At the r2SCAN meta-GGA level, Mn2P [Pnma, #62] shows a net magnetization of 1.65 T and a P(E_F) of -45 %.
At the r²SCAN+rVV10 level, C18H18N4NiO6 [P-1] shows a net magnetization of 0.054 T.
At the r2SCAN meta-GGA level, Hf3V4Fe2 [P-1, #2] shows a net magnetization of 0.013 T and a P(E_F) of 28 %.
At the r²SCAN+U level, K3ThU2O9 [P3m1, #156] shows a net magnetization of 0.047 T.
At the r2SCAN meta-GGA level, CoPd2Cu [P4/mmm, #123] shows a net magnetization of 0.57 T and a P(E_F) of -62 %.
According to r²SCAN+U, W2(HPO4)3(PO4) [P1, #1] has a net magnetization of 0.12 T.
According to r2SCAN meta-GGA, Rh3B [Imm2, #44] has a net magnetization of 0.20 T and a P(E_F) of 2 %.
At the r2SCAN meta-GGA level, ScZr2Co9 [R-3m] shows a net magnetization of 0.84 T and a P(E_F) of -49 %.
At the r2SCAN meta-GGA level, K3Na2CuF9 [P21/m, #11] shows a net magnetization of 0.010 T and a P(E_F) of -17 %.
At the r²SCAN+U level, KNa2UF6 [R3, #146] shows a net magnetization of 0.22 T.
At the r2SCAN meta-GGA level, Ti3VGe2C2 [P3m1, #156] shows a net magnetization of 0.052 T and a P(E_F) of -1 %.
At the r²SCAN+U level, FePdIrO6 [P-31c] shows a net magnetization of 0.37 T and a P(E_F) of 72 %.
At the r2SCAN meta-GGA level, La2Fe3Co [R-3m, #166] shows a net magnetization of 0.79 T and a P(E_F) of -56 %.
At the r2SCAN meta-GGA level, MnFe3Co8Ga4 [R-3m, #166] shows a net magnetization of 1.28 T and a P(E_F) of -7 %.
At the r²SCAN+rVV10 level, Tl3Pu2TiTe6 [C2/m] shows a net magnetization of 0.32 T.
According to r2SCAN meta-GGA, Sr2Ca6Pt [Fm-3m, #225] has a net magnetization of 0.034 T and a P(E_F) of 3 %.